Simulation summary

Formula  Symmetry  Case  Functional  Atomic volume [Å³ per atom]
ordered Hf0.25Ti0.75N  Cmmm, no. 65  (100) in-plane biaxial strain of +2%  DFT (PBEsol)  10
ordered Mg0.5Zn0.5O  P3m1, no. 156  at p = 5 GPa  DFT (PBEsol)  11
NbWS2Se2  P-6m2  +3% uniaxial strain along [11-20]  PBE+D3(BJ)  19
Li4MoRu3P4  Amm2, no. 38  -  DFT (PBE)  16
Ni2Al  P-3m1, no. 164  +3% uniaxial strain parallel to [11-20]  EAM (force field)  11
WMoS2Se2  Pm, no. 6  (001) in-plane biaxial strain of +3%  r2SCAN+D3(BJ)  20
PbMgS2  R3m, no. 160  at p = 8 GPa  SevenNet-0 (machine-learned potential)  24
InGaScAs3  P3m1, no. 156  -  DFT (PBE)  27